Task: estimate the HSE06 result for a vacancy on the oxygen sublattice complexed with nitrogen incorporated on the oxygen sublattice in HZO (HfZrO4) in Pc (chemically ordered alloy, most stable configuration at every charge state) (remark: the supercell may bias an open shell's anisotropy; not checked against measurements).
Answer: slope of the formation energy with tensile biaxial strain in the (001) plane (charge 0) 39 meV/% and slope of the formation energy with tensile strain under uniaxial stress along [100] (charge 0) 20 meV/%

Q: What does HSEsol give for Hg on Si's site in alpha-quartz SiO2 in P3221 (in its lowest form at each charge) (remark: the supercell may bias an open shell's anisotropy; not checked against measurements)?
A: The slope of the formation energy with tensile biaxial strain in the (001) plane (charge -1, Fermi level at the valence band top) is -103 meV/%, the slope of the formation energy with tensile strain under uniaxial stress along [100] (charge -1, Fermi level at the valence band top, minimum over orientations) is -57 meV/% and the slope of the formation energy with tensile strain under uniaxial stress along [100] (charge -1, Fermi level at the valence band top, maximum over orientations) is -24 meV/%.

Task: estimate the HSE06 result for scandium incorporated on the indium sublattice in bixbyite indium(III) oxide in Ia-3 (lowest-energy structure taken separately for each charge) (remark: the supercell may bias an open shell's anisotropy; not checked against measurements).
Answer: slope of the formation energy with tensile biaxial strain in the (001) plane (charge +1, Fermi level at the valence band top, minimum over orientations) -22 meV/%, slope of the formation energy with tensile biaxial strain in the (001) plane (charge +1, Fermi level at the valence band top, maximum over orientations) 40 meV/%, slope of the formation energy with tensile strain under uniaxial stress along [110] (charge +1, Fermi level at the valence band top, minimum over orientations) -9 meV/% and slope of the formation energy with tensile strain under uniaxial stress along [110] (charge +1, Fermi level at the valence band top, maximum over orientations) 26 meV/%

Task: estimate the DD-r²SCAN result for Si on Hf's site in HfO2 in Pca21 (in its lowest form at each charge) (remark: the supercell may bias an open shell's anisotropy; not checked against measurements).
Answer: slope of the formation energy with tensile biaxial strain in the (001) plane (charge -1, Fermi level at the valence band top) -74 meV/% and slope of the formation energy with tensile strain under uniaxial stress along [100] (charge -1, Fermi level at the valence band top) -2 meV/%

Task: estimate the r2SCAN result for carbon incorporated on the oxygen sublattice in β-gallium(III) oxide in C2/m (lowest-energy structure taken separately for each charge) (remark: the supercell may bias an open shell's anisotropy; not checked against measurements).
Answer: slope of the formation energy with tensile biaxial strain in the (001) plane (charge -1, Fermi level at the valence band top) -154 meV/% and slope of the formation energy with tensile strain under uniaxial stress along [100] (charge -1, Fermi level at the valence band top) -29 meV/%

Task: estimate the r2SCAN result for beryllium incorporated on the aluminum sublattice in alpha-aluminum oxide in R-3c (lowest-energy structure taken separately for each charge) (remark: the supercell may bias an open shell's anisotropy; not checked against measurements).
Answer: slope of the formation energy with tensile biaxial strain in the (001) plane (charge 0) 67 meV/%, slope of the formation energy with tensile strain under uniaxial stress along [100] (charge 0, minimum over orientations) 14 meV/% and slope of the formation energy with tensile strain under uniaxial stress along [100] (charge 0, maximum over orientations) 36 meV/%

Task: estimate the r2SCAN result for a vacancy on the magnesium sublattice complexed with lithium incorporated on the magnesium sublattice in magnesium oxide (MgO) (lowest-energy structure taken separately for each charge) (remark: the supercell may bias an open shell's anisotropy; not checked against measurements).
Answer: slope of the formation energy with tensile biaxial strain in the (001) plane (charge -1, Fermi level at the valence band top, minimum over orientations) -16 meV/%, slope of the formation energy with tensile biaxial strain in the (001) plane (charge -1, Fermi level at the valence band top, maximum over orientations) -15 meV/%, slope of the formation energy with tensile strain under uniaxial stress along [110] (charge -1, Fermi level at the valence band top, minimum over orientations) -17 meV/% and slope of the formation energy with tensile strain under uniaxial stress along [110] (charge -1, Fermi level at the valence band top, maximum over orientations) 2 meV/%

Q: What does HSEsol give for Al on Zn's site next to a vacancy of In in InGaZnO4 in P2/m (with its cations ordered, in its lowest form at each charge) (remark: the supercell may bias an open shell's anisotropy; not checked against measurements)?
A: The slope of the formation energy with tensile biaxial strain in the (001) plane (charge -1, Fermi level at the valence band top) is 72 meV/% and the slope of the formation energy with tensile strain under uniaxial stress along [100] (charge -1, Fermi level at the valence band top) is 46 meV/%.

Q: What does r2SCAN give for a vacancy on the silicon sublattice in β-silicon nitride (lowest-energy structure taken separately for each charge) (remark: the supercell may bias an open shell's anisotropy; not checked against measurements)?
A: The slope of the formation energy with tensile biaxial strain in the (001) plane (charge -1, Fermi level at the valence band top) is 74 meV/%, the slope of the formation energy with tensile strain under uniaxial stress along [100] (charge -1, Fermi level at the valence band top, minimum over orientations) is -55 meV/% and the slope of the formation energy with tensile strain under uniaxial stress along [100] (charge -1, Fermi level at the valence band top, maximum over orientations) is 104 meV/%.

Q: What does r2SCAN give for C on O's site next to C on O's site in monoclinic ZrO2 in P21/c (in its lowest form at each charge) (remark: the supercell may bias an open shell's anisotropy; not checked against measurements)?
A: The slope of the formation energy with tensile biaxial strain in the (001) plane (charge +1, Fermi level at the valence band top) is -56 meV/% and the slope of the formation energy with tensile strain under uniaxial stress along [100] (charge +1, Fermi level at the valence band top) is -34 meV/%.

Task: estimate the r2SCAN result for nickel incorporated on the lanthanum sublattice in A-type lanthana (lowest-energy structure taken separately for each charge) (remark: the supercell may bias an open shell's anisotropy; not checked against measurements).
Answer: slope of the formation energy with tensile biaxial strain in the (001) plane (charge 0) 183 meV/%, slope of the formation energy with tensile strain under uniaxial stress along [100] (charge 0, minimum over orientations) 34 meV/% and slope of the formation energy with tensile strain under uniaxial stress along [100] (charge 0, maximum over orientations) 35 meV/%

Q: What does HSE06 give for a vacancy on the calcium sublattice complexed with oxygen incorporated on the fluorine sublattice in fluorite calcium fluoride (lowest-energy structure taken separately for each charge) (remark: the supercell may bias an open shell's anisotropy; not checked against measurements)?
A: The slope of the formation energy with tensile biaxial strain in the (001) plane (charge -2, Fermi level at the valence band top, minimum over orientations) is -161 meV/%, the slope of the formation energy with tensile biaxial strain in the (001) plane (charge -2, Fermi level at the valence band top, maximum over orientations) is -160 meV/%, the slope of the formation energy with tensile strain under uniaxial stress along [110] (charge -2, Fermi level at the valence band top, minimum over orientations) is -43 meV/% and the slope of the formation energy with tensile strain under uniaxial stress along [110] (charge -2, Fermi level at the valence band top, maximum over orientations) is -40 meV/%.

Task: estimate the r2SCAN result for cobalt incorporated on the germanium sublattice in rutile germania (lowest-energy structure taken separately for each charge) (remark: the supercell may bias an open shell's anisotropy; not checked against measurements).
Answer: slope of the formation energy with tensile biaxial strain in the (001) plane (charge 0) 55 meV/% and slope of the formation energy with tensile strain under uniaxial stress along [100] (charge 0) 14 meV/%